Computed values

bixbyite In2O3 (Ia-3), Al on In's site next to Ga on In's site, charge +1, spin 1/2, on the In site with 6 O at a mean 2.18 Å and the In site with 6 O at a mean 2.19 Å, about C1 symmetry, nucleus: In with 6 O at 2.12 to 2.35 Å, 2.35 Å from the atom with the most spin / r²SCAN on HSE06 geometries (remark: the isotropic part lacks core polarization) / Fermi contact hyperfine parameter a of ¹¹⁵In -36.8 MHz / axial hyperfine parameter b for indium-115 (with A∥ = a + 2b) -2.16 MHz